When the reaction Ti-O + NH3 → Ti-NH2 + H-O of one molecule with one Ti-O bond in amorphous-phase TiSi2O6 (mean from a sample of 3 typical bonds) is calculated with r2SCAN+rVV10 (remark: this method missed its lab check on reaction energies; a learned potential made the glass; the search is unsure in glasses with a metal; at some sites the attacked bond doesn't fully break), the E(product) − E(empty glass) − E(free molecule) is 0.31 eV.